Crystal, Symmetry, System, Functional, Work function φ [eV]
AuAsTe(001), "P-1, triclinic", 12.1-Å-thick slab, hybrid DFT (HSE06), 4.76